Calculated properties

Compound, Symmetry, Case, Method, Remark, Initial slope dρ_H/dB of the ordinary Hall resistivity for B ∥ a at 295 K (negative if electron-like) [×10⁻¹⁰ m³/C], low-field ordinary Hall coefficient RH at 295 K for B ∥ c [×10⁻¹⁰ m³/C], "Ordinary Hall coefficient R0 in the weak-field limit at 295 K, averaged over directions (negative for electron-like carriers) [×10⁻¹⁰ m³/C]"
YNi2P2, I4/mmm, r2SCAN structure, r²SCAN + Boltzmann transport with a constant mean free path, this method missed its lab check, 2.73, 3.35, 2.94